{"formula": "alpha-Al2O3", "sg": "R-3c", "case": "Hf on Al's site, charge 0, spin 1/2, about C3 symmetry, nucleus: Al with 6 O at 1.82 to 1.99 Å, 2.91 Å from the atom with the most spin, mean of 3 alike", "xc": "DD-PBE0 on HSE06 geometries", "Voronoi atomic spin population ρ [electrons]": 0.003}
{"formula": "Ga3≡N• dangling bond near the Al2SiO5/GaN(0001) interface", "case": "1.0 Å into the GaN from interface 2, the N face, (000-1), of GaN against Al2SiO5, total charge 0, reaction: N• + H2 → N-H + H", "xc": "LC-ωPBE", "remark": "one path at one site in one model; not checked against measurements", "ΔE‡ (forward) [eV]": 0.33, "barrier height for the reverse reaction [eV]": 0.85, "ΔE = E_final − E_initial [eV]": -0.52}
{"formula": "alpha-quartz silicon dioxide", "case": "aluminum–arsenic complex (Al_{Si}–As_{Si}), charge +1, spin 1/2, about C1 symmetry, nucleus: O with 1 Si at 1.68 Å and 1 Al at 1.81 Å, with the most spin", "xc": "PBEsol on HSE06 geometries", "remark": "HSE06, which gave the structure, may spread the hole too far", "a_iso(¹⁷O) [MHz]": -15.8, "anisotropic ¹⁷O hyperfine coupling constant b (A∥ = a + 2b) [MHz]": -64.2, "C_Q(¹⁷O) [MHz]": -5.37, "Voronoi atomic spin population ρ [electrons]": 0.428}
{"formula": "the gas-phase dissociation HfF(NMe2) → Hf(NMe2) + F", "xc": "r²SCAN-D4//ωB97X-D3(BJ)", "remark": "not checked against measurements", "ΔE_diss(0 K) [eV]": 6.73}
{"formula": "HCl-induced splitting of Ga(OH)2(H2O)-OGa(OH)2(H2O) (Ga2O3 model cluster) at its Ga–O bond under aqueous conditions", "case": "3 further explicit waters, etchant at 1 mol/L, its parts already together, a path on which the metal first binds the new group", "xc": "r²SCAN-D4/SMD//B3LYP-D4", "remark": "this method missed its lab check; the change with temperature is unreliable; the metal has fewer neighbors than in many solids, so may react far more easily than its film; the metal may hold too few waters; ωB97M-V's barriers on metals are below measured ones; forms with a further bridge, which can be much lower, were left out", "log10 of the Eyring rate constant per bond (s⁻¹) at 80 °C and 1 M preassociated etchant": 8.6}
{"formula": "gaseous cyclo[C(CH2CH3)(SiI3)CHCHCHCH]", "case": "10 Pa in 100 Pa of N2", "xc": "unimolecular rate theory on CCSD(T)//PBE0-D3(BJ)", "remark": "the same calculation in ωB97M-V missed its lab check on main-group rates; faster routes may be missing", "decadic logarithm of the maximum total rate coefficient for single-step unimolecular decomposition in s⁻¹ at 100 °C": -18.6, "decadic logarithm of the maximum total rate coefficient for single-step unimolecular decomposition in s⁻¹ at 200 °C": -10.3, "decadic logarithm of the maximum total rate coefficient for single-step unimolecular decomposition in s⁻¹ at 300 °C": -4.8, "decadic logarithm of the maximum total rate coefficient for single-step unimolecular decomposition in s⁻¹ at 400 °C": -1.0, "temperature where the upper bound to the summed rate of one-step unimolecular decomposition pathways equals 0.01 s⁻¹ [°C]": 370}
{"formula": "electron-induced cleavage of a free Mo(C6H6)(CO)3 molecule into neutral Mo(CO)3, the C6H6⁺ fragment ion and 2 outgoing electrons", "xc": "B2GP-PLYP-D3(BJ)//ωB97X-D3(BJ)", "remark": "not checked against measurements", "minimum energy thermochemically required for the reaction at 0 K [eV]": 12.00}
{"formula": "atomic N adsorbed on Si0.5Ge0.5(100)-(2×1), with one Cl on each dimer atom", "case": "coverage 0.82 per nm²", "xc": "HSE06-D3//r²SCAN+rVV10", "remark": "not checked against measurements; one random arrangement of the alloy; a bond of the surface opens", "E_ads (negative for stable adsorption) [eV]": -4.47, "adsorption energy relative to ½ N2 [eV]": 0.44}
{"formula": "theta-tantalum mononitride", "sg": "P-6m2", "case": "iridium atom occupying a tantalum lattice site", "xc": "RPBE", "remark": "not checked against measurements", "relaxation volume [Å^3]": 1.5, "dE_f/dε for biaxial strain in the (001) plane, tension positive [meV/%]": -45, "dE_f/dε (uniaxial stress ∥ [100], tensile ε > 0) [meV/%]": -16}
{"formula": "C_O in the TaN(001)/m-HfO2(001)/TaN(001) stack", "case": "2.2 Å from the electrode's outer plane at interface 1, at a site bonded to 2 Hf + 1 Ta, 7.5×10¹³ per cm²", "xc": "LAK", "remark": "one site in one model; unstable Bader basins", "Bader electron transfer from the defect to the electrode": -0.66, "Bader charge of the C atom [e]": -1.98}
{"formula": "the reaction cyclo[CH2CH2CH2CH2CH]* → cyclo[CH2CH2CH2CHCH]* + H* on Ni-terminated δ-Ni2Si(100) (axes b < a < c)", "xc": "r²SCAN+rVV10//rev-vdW-DF2", "remark": "the same calculation in rev-vdW-DF2 missed its lab check", "activation barrier relative to the adsorbed reactant [eV]": 0.07}
{"formula": "amorphous In-Zn oxide (In:Zn = 1:5)", "case": "O atom (bonded to 1 In and 3 Zn; 3.20 Å from the defect) at interstitial H (charge +1; as a hydroxyl; nearest metals Zn at 2.4 Å, Zn at 2.5 Å, Zn at 2.6 Å, Zn at 2.6 Å and Zn at 2.7 Å)", "xc": "r²SCAN", "remark": "not checked against measurements; a learned potential made the glass; includes a lasting rearrangement of the glass; without the cell's charged background, about 0.2 eV higher per unit of positive charge; with the core hole its sign may differ", "initial-state oxygen 1s core-electron binding energy minus its mean value in the film without defects [eV]": 0.32, "initial-state O 1s core-level binding energy shift relative to the same atom in the defect-free structure [eV]": 0.05}
{"formula": "Ti in place of one Co atom 4.0 Å below the ferromagnetic Co(0001) surface", "xc": "r²SCAN+rVV10 on rescaled rev-vdW-DF2 geometries", "remark": "the same calculation in rev-vdW-DF2 missed its lab check on pure metals", "substitution energy of Ti for Co relative to solid Ti and ferromagnetic bulk Co [eV]": -0.26}
{"formula": "Sn on Se's site in free-standing monolayer SnSe (puckered)", "xc": "rev-vdW-DF2", "remark": "not checked against measurements", "formation energy when neutral (from α-Sn and solid Se) [eV]": 2.17, "formation energy in charge state 0 with the chemical potentials at the Sn-rich limit [eV]": 1.49, "formation energy in charge state 0 with the chemical potentials at the Se-rich limit [eV]": 2.86}
{"formula": "polar orthorhombic (Pca21) Hf0.5Zr0.5O2 with Ce on 6.25% of the cation sites", "case": "(001) film at +3% biaxial strain, one quasi-random Hf15Zr15Ce2O64 cell", "xc": "r²SCAN+rVV10", "effective coordination number around Ce": 6.6, "mean bond length of cerium atoms [Å]": 2.288, "effective coordination number around Hf": 6.4, "mean bond length of hafnium atoms [Å]": 2.145, "effective coordination number around Zr": 6.4, "mean bond length of zirconium atoms [Å]": 2.158}
{"formula": "amorphous In-Zn-O with In:Zn = 1:3", "case": "Zn atom (bonded to 4 O; to 5 O without the defect; 2.49 Å from the defect) at an O vacancy (charge +2; the missing O was bonded to 2 In and 2 Zn; nearest metals In at 2.2 Å, Zn at 2.5 Å, Zn at 2.5 Å, In at 2.7 Å and In at 3.2 Å)", "xc": "LAK on r²SCAN geometries", "remark": "such values missed their lab check; a learned potential made the glass", "⁶⁷Zn quadrupole coupling constant (C_Q) [MHz]": 58.4}